Simulation summary

EuYRu4Al6 [P6/mmm]; DFT (PBEsol); density of states within about 0.4 eV of the Fermi level: 1.075 states/eV per atom; spin polarisation near the Fermi level: 25.59 %; largest spin moment on one atom: 6.423 μB
normal spinel Mg2TiO4 [Fd-3m]; PET-OMat-S (machine-learned potential); shear modulus (Hill average): 71.72 GPa; Young's modulus (Hill average): 185.3 GPa; elastic constant C11: 227.1 GPa; elastic constant C12: 109.2 GPa; elastic constant C44: 81.77 GPa; Poisson's ratio (Hill average): 0.292